First-principles data

compound & space group & system & theory & remark & result \\
\hline
LuAgSe2 & P212121 & (001) surface, 6.7 Å film & HSE06@PBE & - & theoretical lowest direct band-gap energy E$_{dir}$ 3.584 eV \\
GeGaSbTe$_{4}$ & - & Ge-site Al in a sheet, sublattice concentration 1/4 & DFT-PBEsol & - & substitutional energy -0.73 eV \\
Al$_{4}$B$_{4}$P$_{5}$N$_{3}$ & Imm2 & - & PET-OMat-S (machine-learned potential) & doubtful: it includes the strain energy of another functional's geometry & heat of formation -0.28 eV per atom \\
Sc$_{2}$AlN$_{3}$ & Immm & neutral antisite Al on the Sc sublattice, 30-atom supercell, referenced to the pure elements & DFT-PBE & - & E$_{form}$ 1.63 eV \\
MnWO4 & P2/c & (001) surface, 10.0 Å film & DFT-PBEsol & - & conduction band minimum below the vacuum level 4.45 eV \\
NbW$_{3}$Se$_{8}$ & Pmm2 & - & GFN1-xTB (tight binding) & - & V/N 18.5 Å³ per atom \\
hexagonal TiB$_{2}$ & - & Ti-site vanadium, sublattice concentration 1/8 & r²SCAN+D3(BJ)-ATM & - & mean density of states in a window of roughly ±0.4 eV centred on E$_{F}$ 0.179 states/eV per atom \\
Li2VO3 & Cc & (010) surface, 8.5 Å film & DFT-PBE & - & largest atomic spin magnetic moment 1.329 μ_B \\
GeCrTe3 & R-3 & sheet, 2 layers & r²SCAN+rVV10 & - & conduction band minimum below the vacuum level 4.59 eV \\
VPtNi & Imm2 & (010) surface, 7.3 Å film & PW91 & - & mean density of states in a window of roughly ±0.2 eV centred on E$_{F}$ 1.293 states/eV per atom \\
WGeSi & Ibam & (100) face, film thickness 8.0 Å & DFT-r2SCAN & - & work function φ 4.57 eV \\
SnCuS$_{2}$ & P4mm & sheet, 1L & rSCAN & doubtful & mean density of states in a window of roughly ±0.2 eV centred on E$_{F}$ 0.256 states/eV per atom \\